Calculated properties

NaAgPdH<sub>4</sub> (sodium silver palladium hydride) [P4<sub>2</sub>/mmc, #131]; WC (remark: doubtful: it includes the strain energy of another functional's geometry); relative energy vs. I-4m2 ordering: 2.710 meV per atom
In<sub>3</sub>P<sub>2</sub>As [C222<sub>1</sub>, #20]; PBE+D3 (remark: doubtful: it includes the strain energy of another functional's geometry); relative energy vs. I-4m2 ordering: -1.539 meV per atom
CaMgNH [Imma, #74]; LAK (remark: doubtful: it includes the strain energy of another functional's geometry); relative energy vs. I-4m2 ordering: -129.9 meV per atom
GeSc<sub>2</sub>Te<sub>4</sub> [Fmmm, #69]; PBEsol; relative energy vs. I-4m2 ordering: 26.89 meV per atom
Al<sub>3</sub>PAs<sub>2</sub> [C222<sub>1</sub>, #20]; PBE+D4 (remark: doubtful: it includes the strain energy of another functional's geometry); relative energy vs. I-4m2 ordering: -2.336 meV per atom
MgZn<sub>2</sub>O<sub>3</sub> (magnesium zinc oxide) [C222, #21]; PBE; relative energy vs. I-4m2 ordering: -1.764 meV per atom
SnBi<sub>2</sub>Te<sub>4</sub> (tin bismuth telluride) [Cmme, #67]; PBE; relative energy vs. I-4m2 ordering: 0.294 meV per atom
Ga<sub>2</sub>AlAs<sub>3</sub> (gallium aluminum arsenide) [C222<sub>1</sub>, #20]; r²SCAN+D3(BJ) (remark: doubtful: it includes the strain energy of another functional's geometry); relative energy vs. I-4m2 ordering: 0.535 meV per atom
In<sub>2</sub>AlSb<sub>3</sub> (indium aluminum antimonide) [C222<sub>1</sub>, #20]; LDA; relative energy vs. I-4m2 ordering: -4.997 meV per atom
In3Sb2As [C222]; SevenNet-l3i5 (machine-learned potential); relative energy vs. I-4m2 ordering: -3.304 meV per atom
In<sub>2</sub>GaSb<sub>3</sub> (indium gallium antimonide) [C222, #21]; PBE; relative energy vs. I-4m2 ordering: -2.569 meV per atom
InGa2N3 [C222]; PET-OMat-S (machine-learned potential); relative energy vs. I-4m2 ordering: 1.829 meV per atom
RbAgCuBr4 [P4/nmm]; PBE (remark: doubtful: it includes the strain energy of another functional's geometry); relative energy vs. I-4m2 ordering: 25.24 meV per atom
In<sub>3</sub>P<sub>2</sub>Sb [C222, #21]; PBE (remark: doubtful: it includes the strain energy of another functional's geometry); relative energy vs. I-4m2 ordering: -0.160 meV per atom
TiMoN (titanium molybdenum nitride) [Imma, #74]; r2SCAN (remark: doubtful: it includes the strain energy of another functional's geometry); relative energy vs. I-4m2 ordering: -7.847 meV per atom
Al<sub>3</sub>P<sub>2</sub>As [C222<sub>1</sub>, #20]; PBE (remark: doubtful: it includes the strain energy of another functional's geometry); relative energy vs. I-4m2 ordering: -1.827 meV per atom
Y<sub>2</sub>ScInN<sub>4</sub> (yttrium scandium indium nitride) [I4/mmm, #139]; r2SCAN; relative energy vs. I-4m2 ordering: 3.999 meV per atom
In<sub>3</sub>PAs<sub>2</sub> [C222<sub>1</sub>, #20]; rev-vdW-DF2; relative energy vs. I-4m2 ordering: -1.900 meV per atom
Ga<sub>3</sub>P<sub>2</sub>As [C222<sub>1</sub>, #20]; GFN1-xTB (tight binding); relative energy vs. I-4m2 ordering: -4.369 meV per atom
Zn3SeTe2 [I-4m2], Imm2 order; MACE-MPA-0 (machine-learned potential); relative energy vs. I-4m2 ordering: 0.000 meV per atom
SnBi<sub>2</sub>Se<sub>4</sub> (tin bismuth selenide) [Cmme, #67]; PBEsol; relative energy vs. I-4m2 ordering: -2.277 meV per atom
Ga3As2Sb [F222], Imm2 order; RPBE+D3 (remark: doubtful: it includes the strain energy of another functional's geometry); relative energy vs. I-4m2 ordering: -0.010 meV per atom
Hg3SeTe2 [C2221]; LDA (remark: doubtful: it includes the strain energy of another functional's geometry); relative energy vs. I-4m2 ordering: -2.530 meV per atom
KRbSeBr6 [P4/nmm]; B3LYP (remark: doubtful: it includes the strain energy of another functional's geometry); relative energy vs. I-4m2 ordering: -0.635 meV per atom